Calculations on the (001) surface of Li4PH in I41/a (9.0 Å film) with MS2 (remark: doubtful: it includes the strain energy of another functional's geometry) yield an E_surf of 0.73 J/m2.
Calculations on the (1 1 1) surface of cuprite (Cu₂O) (4.9 Å film) with vdW-DF-C09 yield an electron affinity (EA) of 4.58 eV. Experiment gives Cu2O (cuprite, Pn-3m) an electron affinity of 3.1 eV (300 K, approximate value).
With PBE, we obtain for the (110) surface of Nb2Cr2CN in P4mm (6.4 Å film) (remark: doubtful) an average DOS within approximately ±0.2 eV of the Fermi level of 0.632 states/eV per atom.
Calculations on a (112̄0)-oriented GaAlN₂ surface in P3m1 (9.5 Å film) with HSE06@PBE yield a valence band maximum below the vacuum level of 6.71 eV.
Calculations on the (110) surface of HfSnS4 in Imma (10.3 Å film) with HSE06@PBE yield a calculated E_g (direct) of 1.989 eV.
Calculations on BaSrTi₂O₆ in Fm3̄m with PET-OMAD-S (machine-learned potential) (remark: doubtful: the cell and its end members may not have kept one structure) yield a ΔH_mix relative to SrTiO₃ (I4/mcm) and BaTiO₃ (I4/mcm) of 6.867 meV per atom.
With PBEsol, we obtain for In₄P₂AsSb in Pmm2 a lattice parameter a of 4.300 angstrom, a unit-cell parameter b of 8.624 angstrom, a unit cell dimension c of 6.089 angstrom, a density of 5.279 g/cm^3, an average nearest-neighbor distance ⟨d_NN⟩ of 2.607 angstrom and an In–neighbour distance averaged over the 4 closest atoms of 2.640 angstrom.
With PBEsol, we obtain for a neutral vacant Zn site (Va_Zn) in ZnO (36-atom cell) a mean radial shift ⟨Δr⟩ of the defect's first neighbours (negative if inward) of 0.198 angstrom and a maximum displacement of a host atom from its unrelaxed position of 0.279 angstrom.
With PBE, we obtain for a substitutional P impurity at the O site (P_O) (3-fold site) in LaSc₂RuO₆ in R3 (1 in 24) (remark: doubtful: it includes the strain energy of another functional's geometry) a substitution energy E_sub of 4.29 eV.
With revPBE, we obtain for TiGeSi2N4O2 in P1 (remark: doubtful) a conduction-band effective mass of 1.44 m₀.
With LDA, we obtain for a thin film exposing the (110) face of In (about 13 Å thick, with Ta for the outermost In) an average DOS within approximately ±0.2 eV of the Fermi level of 1.680 states/eV per atom.
With LDA, we obtain for a (1 1 0)-oriented NbMo surface in I4₁/amd (4.5 Å film) (remark: doubtful: the k-mesh, or the interpolation on it, may be too coarse) an average DOS within approximately ±0.2 eV of the Fermi level of 1.294 states/eV per atom.
With revTPSS, we obtain for Ti₂InC MAX phase an average DOS within approximately ±0.4 eV of the Fermi level of 0.364 states/eV per atom.
With PBEsol, we obtain for CaCd₂C₃N₆ in C2/m a bulk modulus B of 89 GPa.
Calculations on HfSiO₄ in F4̄3m with HSE06 yield a calculated largest eigenvalue gap in the neighborhood of the Fermi level of 6.284 eV and a calculated E_gap (HOMO-LUMO) of 6.284 eV. Experiment gives HfSiO4 (amorphous) a band gap of 6.0 eV.
Calculations on W₂Se₃Te in Pmc2₁ with LDA yield an orientationally averaged effective hole mass (harmonic average) of 0.911 m₀.
Calculations on Nb₃VN₄ in P6̄m2 with PBEsol yield a cell volume per atom of 9.9 A^3/atom.
Calculations on a substitutional Si atom (Si_P) in a sheet of P (1 in 32) with LDA (remark: doubtful: it includes the strain energy of another functional's geometry) yield a substitution energy E_sub of 1.18 eV.
Calculations on Zr₃Ti₄NbN₈ in Pm with MACE-MPA-0 (machine-learned potential) yield a formation energy per atom of -1.62 eV atom⁻¹.
Calculations on a thin film exposing the (001) face of Pd (about 10 Å thick) with PBE yield an electron work function of 5.12 eV.
Calculations on a (1 1 0)-oriented CsCl-type RbI surface in Pm3̄m (18.5 Å film) with PBEsol yield an average nearest-neighbor distance ⟨d_NN⟩ of 3.743 angstrom, a slab thickness between the outermost nuclei of 15.45 angstrom and a shortest interatomic distance d_min of 3.699 angstrom.
Calculations on a 2D sheet of AlVSe₄ in P2/m (2 layers) with LDA (VWN) yield a calculated E_g of 0.00 eV.
Calculations on WFeCo₂P₂ in Pmn2₁ with PBEsol yield a cell volume per atom of 11.2 A^3/atom.
Calculations on Bi₂Sb₂SSe₅ in C2/m with HSE06@PBE (remark: doubtful: the gap is so narrow that the bands may be crossed or inverted) yield a calculated E_g of 0.08 eV.
With PBEsol, we obtain for In2BAs3 in Cm an average DOS within approximately ±0.4 eV of the Fermi level of 0.050 states/eV per atom.
With r2SCAN, we obtain for a substitutional Sb impurity at the Sn site (Sb_Sn) (site 2 of 4) in Sn₄SiGe₅ in Imm2 (12.5% Sb) an average DOS within approximately ±0.4 eV of the Fermi level of 0.166 states/eV per atom.
Calculations on trigonal Te in P3₁21 with PBE yield a lattice parameter a of 4.513 angstrom, a unit cell dimension c of 5.957 angstrom, a density of 6.050 g/cm^3, an average nearest-neighbor distance ⟨d_NN⟩ of 2.892 angstrom and a shortest interatomic distance d_min of 2.892 angstrom. When it is measured, a = 4.457, c = 5.929 Å (hexagonal (A8), 293 K) and the density is 6.24 g/cm³ (hexagonal (trigonal symmetry), 298 K).
With PBEsol, we obtain for a substitutional Sb impurity at the Ru site (Sb_Ru) in RuO₂ in I4₁/amd (25% Sb) an average DOS within approximately ±0.4 eV of the Fermi level of 0.591 states/eV per atom.
Calculations on a (112̄0)-oriented Zr₂NC surface in R3̄m (4.9 Å film) with PW91 yield an electron work function of 2.92 eV.
Calculations on the (001) surface of YSc2N3 in Cmcm (4.7 Å film) with B3LYP yield an electron affinity (EA) of 1.58 eV.
With PBE+D3(BJ), we obtain for a neutral native Cd interstitial (Cdᵢ) in Cd₃SSe₂ in I4̄m2 (30-atom cell, from the pure elements) (remark: doubtful: it includes the strain energy of another functional's geometry) a defect formation energy of 2.02 eV.
With PBEsol, we obtain for MnCoSn₂O₆ in R3 (remark: not the ground state) a cell volume per atom of 11.5 A^3/atom.